Computed values

Formula & System & Method & Energy of mixing from WMoSe4 and WTaSe4 as such sheets [meV/atom] \\
\hline
W$_{2}$TaMoSe$_{8}$ & two-dimensional crystal & DFT-PBEsol & 6.904 \\